Simulation summary

Task: estimate the hybrid DFT (HSE06) result for the (010) surface of Sc2MnFeCGe2 [Cm, monoclinic] (7.3 Å slab).
Answer: calculated energy gap 0.00 eV

Task: estimate the DFT (LDA) result for aluminum-site cobalt in Mg3GaAlN4 [Cc, monoclinic] (1/4 substitution) (remark: doubtful).
Answer: calculated largest spacing between adjacent energy levels near the Fermi level 0.513 eV

Task: estimate the DFT (LDA) result for lithium-site mercury in MgLi3 [Pm-3m, cubic] (1/24 substitution).
Answer: density of states within about 0.4 eV of the Fermi energy 0.403 states/eV per atom

Task: estimate the r2SCAN+SOC result for a neutral missing germanium atom (site 1 of 4) in Ge3C2 [I-4m2, tetragonal] (50-atom supercell).
Answer: density of states within about 0.4 eV of the Fermi energy 0.168 states/eV per atom

Task: estimate the hybrid DFT (HSE06) result for the (110) surface of Ti2NbCN2 [I4mm, tetragonal] (4.3 Å slab) (remark: doubtful: it includes the strain energy of another functional's geometry).
Answer: γ_surf 1.54 J/m²

Task: estimate the DFT (PBEsol) result for NaCaCrH6 [F-43m, cubic].
Answer: a-axis length 7.168 Å

Q: What does DFT (PBEsol) give for cadmium-site bismuth (site 2 of 2) in Cd3HgTe4 [I-42m, tetragonal] (1/15 substitution)?
A: The calculated largest spacing between adjacent energy levels near the Fermi level is 0.545 eV and the calculated ε(lowest unoccupied) − ε(highest occupied) is 0.000 eV.
When Cd0.75Hg0.25Te (alloy, F-43m) is measured, the optical gap is 1.03 eV (film, electrodeposited, annealed at 300 C, optical absorption).

Task: estimate the hybrid DFT (HSE06) result for vanadium-site tungsten in ScAgV2O7 [C2, monoclinic] (1/6 substitution).
Answer: a-axis length 7.393 Å, cell parameter along the b axis 8.490 Å, lattice parameter c 5.005 Å, average distance from the dopant site to its 4 nearest neighbors 1.788 Å and atomic volume change ΔΩ/Ω0 0.749 %

Q: What does mBEEF give for a neutral missing rhodium atom in Mg2RhAu [P4/mmm, tetragonal] (32-atom supercell)?
A: The density of states within about 0.4 eV of the Fermi energy is 0.295 states/eV per atom.

Q: What does DFT (PBEsol) give for the (11-20) surface of HfZrAsP [P-6m2, hexagonal] (9.2 Å slab)?
A: The density of states within about 0.2 eV of the Fermi energy is 0.483 states/eV per atom.

Q: What does TM give for the (11-20) surface of Mg6Pd2Zn [P-3m1, trigonal] (9.2 Å slab) (remark: doubtful)?
A: The density of states within about 0.2 eV of the Fermi energy is 0.389 states/eV per atom.

Q: What does rVV10 give for Zr2Fe8SiGe3 [Amm2, orthorhombic]?
A: The calculated energy gap is 0.00 eV.

Q: What does PBEsol+DMFT give for Fe2Co7Si3 [Immm]?
A: The largest local d moment surviving at long times in the paramagnet is 2.481 μB and the largest instantaneous d-shell magnetic moment is 2.701 μB.

Q: What does optB86b-vdW give for Nb5Te [Cmmm, orthorhombic]?
A: The density of states within about 0.4 eV of the Fermi energy is 0.813 states/eV per atom.

Task: estimate the DFT (PBEsol) result for neutral cobalt on the manganese site in MnRuCoGa [F-43m, cubic] (32-atom supercell).
Answer: density of states within about 0.4 eV of the Fermi energy 0.849 states/eV per atom, spin polarization near EF 51.81 %, net magnetic moment of the simulation cell (spin only) 23.99 μB and largest on-site spin moment 2.602 μB

Q: What does hybrid DFT (HSE06) give for ScVO4 [Cmcm, orthorhombic]?
A: The a-axis length is 5.670 Å, the cell parameter along the b axis is 8.485 Å, the lattice parameter c is 6.554 Å, the density is 3.368 g/cc, the average nearest-neighbor distance is 1.761 Å and the average nearest-neighbor distance around V (CN = 4) is 1.707 Å.
As measured, ScVO4 (I41/amd) has a density of 3600 kg/m³.